{"formula": "TaRuO4", "sg": "I4_1md, #109", "xc": "r2SCAN", "net magnetic moment μ [μB/atom]": 0.17}
{"formula": "Ca4IrO6", "sg": "R-3c, #167", "case": "Nb replacing Ir, 1-in-4 replacement", "xc": "rev-vdW-DF2", "theoretical width of the largest electronic gap close to E_F [eV]": 1.617, "theoretical energy of the lowest unoccupied state relative to the highest occupied state [eV]": 0.000}